LuAlHfO$_5$ in Amm2 by MACE-MPA-0 (machine-learned potential) => formation enthalpy -3.47 eV per atom
La$_2$Lu$_2$N$_3$F$_3$ in Pm, -1% biaxial strain in the (001) plane by DFT (r2SCAN) => calculated smallest valence-to-conduction band gap at the same k-point 2.356 eV
K$_2$AgSbF$_6$ in Fm$\bar{3}$m by DFT (r2SCAN) => average volume per atom 18.6 Å^3/atom
Ga$_4$AsN$_3$ in P$\bar{4}$3m by vdW-DF-cx => arithmetic mean of the Voigt and Reuss shear moduli 66.44 GPa, E$_{VRH}$ 168.0 GPa, stiffness matrix element C11 176.5 GPa, stiffness matrix element C12 90.02 GPa, stiffness matrix element C44 88.63 GPa
CoNiSi$_2$ in Pmc2$_1$, +1.5% biaxial strain in the (010) plane by GFN1-xTB (tight binding) => E$_{strained}$ − E$_{unstrained}$ 3.958 meV atom⁻¹, average in-plane stress (tensile positive) 2.901 GPa
Rb3FeSn2O7 in C2/c by PBE+U => a-axis lattice constant 9.795 angstrom, unit cell dimension b 17.79 angstrom, c-axis lattice parameter 8.163 angstrom, lattice parameter β (conventional cell) 126.8 degrees
GeBiSbSe4, sheet by HSE06@PBE => calculated smallest valence-to-conduction band gap at the same k-point 1.380 eV
Mo$_6$PtAl in Pm$\bar{3}$, -2% uniaxial strain along [001] by DFT-PBEsol => ρ 11.09 g cm⁻³, mean nearest-neighbour distance 2.497 angstrom, distance from molybdenum to the closest atom in its first coordination shell 2.378 angstrom, first-shell Mo bond distance (max.) 3.030 angstrom, average lateral strain 0.454 %